According to PBEsol, Ag<sub>4</sub>Cl<sub>3</sub>Br (space group P4/mmm, tetragonal) has a calculated band gap of 0.00 eV.
At the SevenNet-0 (machine-learned potential) level, W<sub>3</sub>VSi<sub>5</sub> (space group Imm2, orthorhombic) shows a volume of 13.7 Å³ per atom.
At the r²SCAN level, GdSn<sub>3</sub> (space group P4/mmm, tetragonal) shows a formation energy of -0.42 eV per atom. Measurements on GdSn3 (AuCu3 type, Pm-3m) find a formation enthalpy of -49.65 kcal/mol.
At the PBEsol level, LaCu<sub>3</sub>Pt<sub>2</sub> (space group P6/mmm, hexagonal) (+0.8% [1-100] uniaxial strain) shows a volume of 16.5 Å³ per atom.
According to HSE06@PBE, a sheet of Ga<sub>6</sub>Te<sub>3</sub>Se<sub>2</sub>S (ε<sub>biax</sub> = +3% in plane) (remark: doubtful) has an ionization energy of 5.99 eV.
According to mBJ, Bi2AlFeO6 (space group R3) (+3% uniaxial strain along [0001]) (remark: not the ground state) has a largest spin moment on one atom of 4.118 μB.
According to r²SCAN, a sheet of ZrSnSe<sub>4</sub> (uniaxially strained in-plane by +0.5%, normal to a shortest lattice vector) has a density of states within about 0.2 eV of the Fermi level of 0.160 states/eV per atom.
At the HSE06 level, Al2CS (space group P3m1) shows a calculated smallest direct gap of 3.337 eV.
At the optB88-vdW level, InGaPAs (space group Pm, monoclinic) (-1.2% (100) biaxial strain) shows a volume of 25.0 Å³ per atom.
According to PBE, zinc-blende cuprous chloride (-1.5% (110) biaxial strain) has a lowest optical phonon at the zone centre (negative if imaginary) of 135.1 cm⁻¹.
At the RPBE+D3 level, SnGeC<sub>14</sub> (space group P-4m2, tetragonal) (+0.5% (001) biaxial strain) shows an energy relative to the unstrained cell of 0.691 meV/atom and a mean in-plane stress, positive in tension of 3.199 GPa.
At the PBE+D3 level, In<sub>4</sub>Se<sub>3</sub>S (space group R3m, rhombohedral) (-2.4% equibiaxial strain in (0001), other strain components zero) shows a calculated smallest direct gap of 0.550 eV.